| formula | symmetry | system | method | remark | result |
|---|---|---|---|---|---|
| Sr₂MoAlO₆ | Fm3̄m | neutral Al-on-Mo antisite defect (AlMo), 40 atoms/cell | HSE12 | - | net spin moment of the cell 0.502 μB; largest spin moment on one atom 0.122 μB |
| Li₂HfBr₆ | P3̄1m | neutral missing Br atom (VBr), 27-atom host supercell, chemical potentials taken from the elemental phases | r²SCAN+D3(BJ) | doubtful: it includes the strain energy of another functional's geometry | defect formation energy 4.2 eV |
| Fe₃Al₄ | C2/m | - | PBEsol+DMFT | - | largest lasting moment of a d shell in the paramagnet 1.461 μB; largest instantaneous moment of a d shell 2.101 μB |
| ScRh₆As₄ | P6̄m2 | Sb replacing As (SbAs) (9-fold site), sublattice concentration 1/12 | PBEsol | - | density of states within about 0.4 eV of the Fermi level 0.530 states/eV per atom |
| HfZr₅P₆ | C2/m | Ti replacing Zr (TiZr) (site 3 of 3), sublattice concentration 1/15 | AM05 | doubtful: it includes the strain energy of another functional's geometry | substitution energy 0.7 eV |
| MgV₂ZrO₆ | R3 | neutral missing O atom (Va_O) (site 2 of 2), 40 atoms/cell | HSEsol | - | theoretical gap between filled and empty levels 0.960 eV; net spin moment of the cell 16 μB; largest spin moment on one atom 1.734 μB |
| Pb₆Sn₄S₆TeSe₃ | Cm | - | PBEsol | - | volume 26 Å³ per atom |
| high-pressure clinoenstatite (magnesium metasilicate) | C2/c | Sb replacing Si (SbSi), sublattice concentration 1/12 | PBEsol+D3 | doubtful: it includes the strain energy of another functional's geometry | substitution energy 7.0 eV |
| CoAgAl₃ | P3m1 | Ga replacing Al (GaAl) (8-fold site), sublattice concentration 1/18 | PBEsol | - | density of states within about 0.4 eV of the Fermi level 0.317 states/eV per atom |
| PtCoGe | P3m1 | (11-20) surface, 8.1 Å film | BEEF-vdW | - | density of states within about 0.2 eV of the Fermi level 0.853 states/eV per atom; spin polarisation near the Fermi level -43.67 %; largest spin moment on one atom 1.583 μB |
| Sc₂BiSe | C2/m | - | r2SCAN | - | lattice constant a 6.969 Å; lattice constant b 4.025 Å; lattice constant c 7.106 Å; density 6.662 g/cm³; mean distance to the nearest neighbour 2.821 Å; mean distance from Bi to its 6 nearest neighbours 2.966 Å |
| CoRuCu₁₆ | C2/m | - | HSE06 | doubtful | energy of formation 0.1 eV per atom |